DFT results

Task: estimate the ωB97M-V//r²SCAN+rVV10 result for the etch reaction SrF2(s) + 2 CH4(g) → Sr(CH3)2(g) + 2 HF(g) of bulk solid phase of SrF2 (Fm-3m) (remark: only r2SCAN+rVV10 has a lab check's verdict).
Answer: net reaction energy per atom removed 10.14 eV

Q: What does PBEsol on r²SCAN+rVV10 geometries give for a slab model of the tetragonal HfO2 (100) surface (P42/nmc, free-standing, 8 cation layers) (orientation given for a 3.6 × 3.6 × 5.2 Å bulk cell, each surface carrying 2 adsorbed H2O per 37 Å²) (remark: the same calculation in r2SCAN+rVV10 missed its lab check; rough, as the bare film leaves this phase)?
A: The integral adsorption energy per H2O, starting from the uncovered film (negative for exothermic uptake) is -1.316 eV.

Q: What does optB88-vdW//rev-vdW-DF2 give for the reaction TiF4(g) + 8 SiHCl3(g) → TiSi2(s) + 4 SiCl4(g) + 2 SiF2(g) + 8 HCl(g) (remark: this method missed its lab check, putting depositions too far uphill)?
A: The electronic reaction energy ΔE_r is 8.84 eV, the ΔG at 200 °C with each gas at 1 bar is 5.72 eV, the ΔG at 300 °C with each gas at 1 bar is 5.11 eV and the ΔG at 400 °C with each gas at 1 bar is 4.51 eV.

Q: What does r²SCAN+rVV10//rev-vdW-DF2 give for the reaction Ni(CH2CHCH2)* → Ni(CH2CCH2)* + H* on Ni-terminated δ-Ni2Si(100) (axes b < a < c) (remark: this method puts whole depositions too far uphill)?
A: The energy of reaction with all species adsorbed separately is 0.66 eV.